orthorhombic Al₄ZnNiMn₂ (Pmmm), -3% biaxial strain parallel to (001)
functional: SevenNet-0 (machine-learned potential)
total energy per atom referenced to zero strain: 10.50 meV per atom
mean biaxial stress (tension positive): -4.781 GPa

In2GaAlO6 (P-6m2), +2.4% biaxial strain in the (0001) plane
functional: PBEsol
total energy per atom referenced to zero strain: 11.55 meV per atom
mean biaxial stress (tension positive): 6.647 GPa

monoclinic CoFe₆ (C2/m), +1.6% biaxial strain parallel to (001)
functional: EAM (force field)
total energy per atom referenced to zero strain: 6.664 meV per atom
mean biaxial stress (tension positive): 5.577 GPa

BaSnO2 (P4mm), -2.25% biaxial strain in the (001) plane, other dimensions held
functional: LDA
remark: doubtful: it relaxed to a cell whose proportions differ from the given one's by over 8%
total energy per atom referenced to zero strain: 12.59 meV per atom
mean biaxial stress (tension positive): -5.485 GPa